DFT results

## tetragonal Ca5RhPd4 intermetallic (P4/mmm, No. 123), (101)-oriented surface, slab thickness = 10.3 Å
rev-vdW-DF2 results
work function: 2.97 eV

## TaHf2SSe5, sheet
r2SCAN meta-GGA results
lattice constant a: 3.652 Å
lattice constant b: 19.04 Å
height between the outermost atoms: 3.213 Å

## rhombohedral HfSn2SiO6 (R3, No. 146), sheet, 2L
r2SCAN+rVV10 results
calculated smallest direct gap: 3.538 eV

## β-Sr2SiO4 (P21/c), H substituting for O (site 3 of 4), 1 in 16
HSE06 hybrid DFT results
calculated widest gap near the Fermi level: 3.821 eV
calculated gap between filled and empty levels: 1.914 eV
net spin moment of the cell: 1 μB
largest spin moment on one atom: 0.079 μB